Simulation summary

crystal  case  theory  remark  length of the reacting H–O bond in the transition-state structure [angstrom]  length of the reacting O–C bond in the transition-state structure [angstrom]  length of the reacting C–H bond in the transition-state structure [angstrom]
methylated amorphous SiO2 (a model of SiOCH), with 2.8 Si-CH3 and 1.4 OH per nm²  reaction C-H* + RuO4 → C-(RuO4·H)* at a full inhibitor layer of methanesulfonic acid (bound by MeSO3H + OH* → CH3SO3* + H2O; 0.7 per nm²), 1.45 nm² cell  r2SCAN+rVV10  one patch of a glass that a learned potential made; the slab may have a lower form  1.13  2.23  1.47